At the SCAN level, ScGaAl2N4 (P3m1) (-1.5% uniaxial strain along [0001]) shows a computed direct gap Eg,dir of 3.550 eV.
At the r2SCAN level, SnAu2MgSr (I-4m2, no. 119) shows a ΔEf of -0.7 eV/atom.
According to PBEsol, ZrMg2O4 (Pbam, no. 55) (remark: without LO-TO splitting) has a highest-frequency Γ mode without LO–TO splitting of 706 cm-1.
According to HSE06, KCsBrI (R3m, no. 160) (+2% uniaxial strain along [0001]) has a computed direct gap Eg,dir of 4.716 eV.
At the r2SCAN level, LaCaAsTe (R3m, no. 160) (on the lattice of CaLaAsSe) shows a computed E_gap of 0.8 eV.
At the PBEsol level, GeSi4C5 (Imm2, no. 44) shows a ΔEf of -0.1 eV/atom.
At the MS0 level, PtHfBa2O6 (Fm-3m, no. 225) (remark: doubtful) shows an electron effective mass of 0.44 m0.
At the PBEsol level, gadolinium nickelate (R-3c, no. 167) shows a lowest zone-center optical phonon frequency (negative if imaginary) of 55.08 cm-1.
According to PBEsol, HgPtTi (P4/nmm, no. 129) (+1.2% shear strain between [100] and [001]) has a N(E) within ~0.2 eV of EF of 0.924 states/eV per atom, a ΔE vs. the undeformed cell of 0.365 meV per atom and a τ of 0.572 GPa.
According to vdW-DF, CuGaCl4 (I-4) (remark: doubtful: it relaxed to a cell whose proportions differ from the given one's by over 8%) has a second-order elastic constant C33 of 22.38 GPa, a second-order elastic constant C44 of 10.71 GPa, a Poisson's ratio (Voigt–Reuss–Hill average) of 0.284, an aggregate compressional wave velocity VP of 2.793 km s⁻¹, a transverse acoustic velocity vT in polycrystalline form of 1.535 km s⁻¹ and a Debye temperature from elastic constants of 169.6 K.
At the TM level, silver tetrathiophosphate (I-42m, no. 121) shows an electron effective mass of 0.22 m0.
According to optB88-vdW, SnPb3F4Br4 (Cm) (+1.6% uniaxial strain along [010]) (remark: doubtful: the cells may differ in a second way, such as a distortion that only some of them made, so their differences needn't come from the stated change) has a ΔE vs. the undeformed cell of 1.640 meV per atom and a uniaxial stress σ (positive in tension) of 0.660 GPa.